Computed values

At the r2SCAN molecular dynamics level, a recoiling As atom in indium gallium arsenide InGaAs₂ (zinc blende with CuAu ordering, recoil atom bonded to 2 Ga and 2 In, 144-atom cell, T = 0 K, recoil along [0.53 -1 -0.79], 57° away from the closest nearest-neighbour bond direction, passing 1.5 Å from the In atom 4.7 Å ahead) (remark: not checked against measurements; from the kinematics of one head-on collision with a free atom) shows an E_min of Xe ions to transfer Ed (any surviving defect) of 12.3 eV and a threshold electron energy for any lasting knock-on damage of 301 keV.